crystal  symmetry  system  method  remark  result
4H-SiC  -  B replacing C neighboring a vacant Si site, hk pair with h on the Si sublattice and k on the C sublattice, net magnetic moment 0 μB when the charge is +3 and 1 μB when it is +2  DD-r2SCAN  it has rearranged away from the named sites; the spin is unsure; may be a broken-symmetry spin state; one charge is never the lowest (negative U); such values missed their lab check  vertical optical emission energy, conduction band to defect, charge +3 before capture 2.31 eV; optical ionization energy (vertical) for electron detrapping from charge +2 3.05 eV; vertical emission energy for radiative capture of a hole by the defect in charge state +2 0.45 eV; vertical photoionization energy for hole emission from charge state +3 1.20 eV
ordered Hf₀.₅Zr₀.₅O₂  Pc  vacant O site neighboring a vacant Zr site, at an O site coordinated by 1 Hf and 2 Zr (mean distance 2.11 Å), magnetic moment 0 μB in charge state 0 and 1 μB in charge state -1  hybrid DFT (HSE06)  one charge is never the lowest (negative U); such energies were too low in their lab check  vertical optical emission energy, conduction band to defect, charge 0 before capture 0.13 eV
monoclinic HfO2  P21/c  Mg on Hf's site next to interstitial H, net spin 1 μB at charge 0 and 0 μB at charge -1  HISS  one charge is never the lowest (negative U); such values missed their lab check  vertical optical emission energy, conduction band to defect, charge 0 before capture 3.63 eV
cubic C  Fd3̄m  substitutional S neighboring a C vacancy, net spin moment: 1 μB for charge -1, 0 μB for charge -2  DD-r2SCAN  such values missed their lab check  vertical optical emission energy, conduction band to defect, charge -1 before capture 0.65 eV; optical ionization energy (vertical) for electron detrapping from charge -2 1.02 eV; vertical emission energy for radiative capture of a hole by the defect in charge state -2 4.57 eV; vertical photoionization energy for hole emission from charge state -1 4.94 eV